{"compound": "an extra K atom in amorphous TiSi2O6", "system": "charge +1, mean over cells", "method": "r2SCAN+rVV10 on r2SCAN geometries", "remark": "not checked against measurements; a learned potential made the glass", "diffusion barrier for 10 Å of travel starting at the global-minimum site [eV]": 1.33}
{"compound": "WSi2", "space_group": "I4/mmm", "system": "C11b crystal, stretched in the [110] direction, cell otherwise free to relax", "method": "RPBE", "true tensile stress at 1% strain [GPa]": 4.20, "true tensile stress at 2.5% strain [GPa]": 9.97, "true tensile stress at 5% strain [GPa]": 18.1, "true tensile stress at 7.5% strain [GPa]": 24.5, "true tensile stress at 10% strain [GPa]": 29.5}
{"compound": "clean molybdenum (110) surface", "system": "ordered monolayer of the amine C18H39N (R-NH2 → RNH2*, R = octadecyl), 4.77 molecules/nm², 1 per cell", "method": "rev-vdW-DF2", "remark": "this kind of calculation missed its lab check; such changes were mostly too negative", "overlayer-induced change in work function ΔW [eV]": -2.74}
{"compound": "Cl2 adsorbate on non-crystalline SiO2 with an areal density of 4.1 Si-CH3 groups per nm²", "system": "coverage 0.69 per nm², reacted: split into CH3Cl (with CH3 from the surface, unbound) and Cl (on Si), 1 Cl-Cl bond opened", "method": "RPBE-D3//r2SCAN+rVV10", "remark": "not checked against measurements; one small patch, and a learned potential made the glass; other products may be lower", "E_ads for reactive adsorption from the gas phase (negative if exothermic) [eV]": -3.49}
{"compound": "pair of neutral Ga and Ru atoms in vacuum", "system": "lowest-energy electronic solution found, vs. two non-interacting atoms", "method": "scalar-relativistic MP2", "remark": "not checked against measurements; less sure, as one determinant describes the pair poorly", "interaction potential at an internuclear distance of 1.2 Å [eV]": 56.62}
{"compound": "a-SiOₓ with x = 1.5 and one extra Ru atom", "system": "averaged over the lowest-energy site in each cell", "method": "DFT-r2SCAN", "remark": "not checked against measurements; the glass is a bond-switching model", "donor level (+/0) above E_v [eV]": 0.44, "acceptor ionization energy (0/-) [eV]": 2.53}
{"compound": "t-phase (P42/nmc) Hf0.5Zr0.5O2 with Y and Ge dopants on 12.5% and 6.25% of the cation sites and compensating vacancies on 3.12% of the O sublattice", "system": "fully relaxed, single Hf13Zr13Y4Ge2O62 SQS", "method": "r2SCAN+rVV10", "remark": "not checked against measurements; the tetragonal cell is distorted, and is tetragonal only on average", "bulk modulus (Voigt–Reuss–Hill average) [GPa]": 189, "Hill shear modulus, G_H [GPa]": 58}
{"compound": "monoclinic HfO2", "space_group": "P21/c", "system": "zirconium dopant on a hafnium site neighboring an oxygen monovacancy, O site, CN = 3 (Hf), d_avg = 2.08 Å, M = 1 μB (q = +1), 0 μB (q = 0), metastable at q = 0", "method": "DFT-r2SCAN", "configuration coordinate displacement ΔQ for the +1/0 transition [amu^½ Å]": 3.02, "maximum atomic displacement between charge states +1 and 0 [Å]": 0.16}
{"compound": "CH3NCH* dissociation to CH3NC* + H* at the (111) surface of copper", "method": "rev-vdW-DF2", "C–H distance in the transition state, breaking bond [Å]": 1.35, "abs(ν_imag) at the TS, rigid slab [1/cm]": 343, "net adsorbate charge at the transition state from Bader analysis [e]": -0.38, "ZPE correction to E_a,fwd [eV]": -0.18}
{"compound": "S substituting for Sc at the coincidence interface of Al3Sc(111) with Si-terminated 3C-SiC(111)", "system": "most stable site, one solute atom per 1.16 nm², matched at 4:13 surface cells, rotated by 13.9°, SiC strained by 4.1% and 4.1%", "method": "DFT-r2SCAN", "remark": "an idealized interface, with no sites tried inside the SiC", "minimum S-Si distance from the solute [Å]": 2.14, "minimum S-Al distance from the solute [Å]": 2.61, "Bader charge of the S solute [e]": -1.62, "Hirshfeld magnetic moment on the S solute atom [Bohr magnetons]": 0.00, "V_Voronoi of the S solute [Å³]": 17.2}
{"compound": "shorted MIM structure with nickel-terminated NiAl(001) plates and a (001)-oriented P4mm BaTiO3 insulator", "system": "monodomain ferroelectric of 17 cation planes with BaO terminations, CsCl-type NiAl epitaxially strained to it, atomically sharp interfaces", "method": "PBEsol on r2SCAN+rVV10 geometries", "remark": "not checked against measurements", "out-of-plane electric field E_z inside the film (negative if antiparallel to P) [MV/cm]": -0.6}
{"compound": "one adsorbed Ru atom at a B-type step (triangular, {111}-like step face) on Ru(0001)", "method": "transition-state theory on r2SCAN+rVV10 with PBEsol's prefactor", "remark": "this method missed its lab check on barriers; the program warned about an electronic state; functionals disagree on its spin; the slab's magnetism may be an artefact", "hop frequency per pathway on the terrace at 25 °C [s⁻¹]": 12000, "hop frequency per pathway on the terrace at 100 °C [s⁻¹]": 590000, "hop frequency per pathway on the terrace at 250 °C [s⁻¹]": 5.2e+07, "hop frequency per pathway on the terrace at 400 °C [s⁻¹]": 6.2e+08}
{"compound": "electron-induced ion-pair dissociation of gaseous AlH2(NiPr2) into the AlH2⁻ anion and a rearranged NiPr2⁺ cation", "method": "ωB97M-V//ωB97X-D3(BJ)", "remark": "not checked against measurements", "0 K thermochemical threshold energy [eV]": 8.03}
{"compound": "a-InGaZnO (In:Ga:Zn = 4:2:3)", "system": "O atom (neighbours Zn at 1.98 Å (which has 4 O), Zn at 2.03 Å (4 O), In at 2.15 Å (5 O), In at 2.28 Å (4 O); 2.82 Å from the defect) at an O vacancy (charge 0; the missing O was bonded to 2 In and 2 Zn; nearest metals In at 2.1 Å, Zn at 2.1 Å, Zn at 2.6 Å, In at 3.2 Å and In at 3.5 Å)", "method": "r2SCAN ΔSCF", "remark": "not checked against measurements; a learned potential made the glass; it may ionize in a larger cell; includes a lasting rearrangement of the glass", "ΔE_B(O 1s) with respect to the pristine-film O average [eV]": -0.16}
{"compound": "interstitial H near the interface of nitrided SiO2 on the polar faces of 4H-SiC", "system": "1.5 Å into the amorphous SiO2 from interface 1, the Si face, (0001), of 4H-SiC against nitrided SiO2, bonded to 1 C at charge +2, bonded to 1 C at charge -1", "method": "DFT-r2SCAN", "remark": "one site in one model; shallow levels aren't counted; includes a wider rearrangement of the stack", "q(E_F = E_VBM), 4H-SiC [e]": 1, "q(E_F = E_C), 4H-SiC [e]": -1}
{"compound": "layer of adsorbed SiF on Si/Ti-terminated C54-phase TiSi2(131) (lattice parameters a < b < c)", "system": "cell cross-section 1.11 nm^2", "method": "RPBE//rev-vdW-DF2", "remark": "not checked against measurements", "integral formation energy per adsorbate at 3.6 nm⁻² coverage, vs. HF(g), SiH4(g) and H2(g) [eV]": -1.42, "integral formation energy per adsorbate at 5.4 nm⁻² coverage, vs. HF(g), SiH4(g) and H2(g) [eV]": -1.35, "integral formation energy per adsorbate at 7.2 nm⁻² coverage, vs. HF(g), SiH4(g) and H2(g) [eV]": -1.19, "integral formation energy per adsorbate at 9.0 nm⁻² coverage, vs. HF(g), SiH4(g) and H2(g) [eV]": -1.10, "integral formation energy per adsorbate at 10.9 nm⁻² coverage, vs. HF(g), SiH4(g) and H2(g) [eV]": -0.94, "integral formation energy per adsorbate at 12.7 nm⁻² coverage, vs. HF(g), SiH4(g) and H2(g) [eV]": -0.77}
{"compound": "tetragonal NbRu", "system": "r2SCAN lattice parameters and atomic positions", "method": "DFT-HSE06", "remark": "the lattice has imaginary phonons at 295 K in one or more functionals", "Fermi velocity averaged over the Fermi surface [×10⁵ m/s]": 6.55}
{"compound": "interstitial H in amorphous In-Ga-Zn-O with an In:Ga:Zn atomic ratio of 5:1:6", "method": "DD-PBE0 + transition-state theory with r2SCAN prefactors", "remark": "a learned potential made the glass; the activation energy is too high, to judge by measurements", "sample-to-sample spread (σ) of the diffusion activation energy E_a, q = +1, over 100–400 °C [eV]": 0.11}
{"compound": "gaseous [BCl2(OEt)]2", "method": "PBE0-D3(BJ)", "d(B-Cl), centre to ligand [Å]": 1.803, "d(B-O), centre to ligand [Å]": 1.516, "IAO charge on the central B [e]": 0.34, "Bader charge of the central B atom [e]": 2.20, "spacing between the two central atoms [Å]": 2.195}
{"compound": "Al0.75Sc0.25N (wurtzite), Mg content 8.33% and Si content 8.33% of cation sites", "system": "fully relaxed, single Al28Sc12Si4Mg4N48 SQS", "method": "DFT (LDA)", "remark": "the same calculation in r2SCAN+rVV10 missed its lab check", "k_t^2 [%]": 19.8}
{"compound": "charge-compensated Y-doped tetragonal HfO2 (P42/nmc) with Y on 6.25% of cation sites and vacancies on 1.56% of O sites", "system": "+2% biaxial strain relative to the polar phase's (111) plane, lowest-energy orientation for this phase, one Hf30Y2O63 SQS cell", "method": "DFT (LDA)", "remark": "not checked against measurements; the tetragonal cell is distorted, and is tetragonal only on average", "mean electronic dielectric constant": 5.07}
{"compound": "thermal ALD Rh on Rh(111), pulse sequence [RhCl(PF3)2]2 → HI → H2", "system": "doses: 10 Pa for 2 s then 100 Pa for 10 s then 100 Pa for 10 s, with 5 s purges", "method": "a mean-field microkinetic model on rev-vdW-DF2 (worse than guessing on published processes)", "remark": "this model missed its lab check; by-products leave only because the model's crowding weakens their binding", "maximum ALD window temperature in a 50–400 °C scan [°C]": 400}
{"compound": "O vacancy near the interface of HfO2/SiO2 on the (001) surface of Si", "system": "Si-coordinated site (CN = 2) in a-SiO2, d = 2.2 Å from interface 1, upper Si(001) face in contact with SiO2", "method": "HISS", "remark": "one site in one model; one charge is only metastable; not converged with the cell's size; the same calculation in HSE06 missed its lab check", "ε(+2/+1) − E_VBM, Si [eV]": -0.68, "ε(+2/0) − E_VBM, Si [eV]": -0.78, "ε(+1/0) − E_VBM, Si [eV]": -0.87}
{"compound": "gas-phase reaction CoCp(CO)(OH2) → CoCp(CO) + H2O", "method": "a collision-limit estimate on r2SCAN-D4//PBE0-D3(BJ)", "remark": "not checked against measurements; a ground state's spin is unsure", "log10 of the upper-bound first-order rate constant (s⁻¹) in the high-pressure limit at 200 °C": 12.9}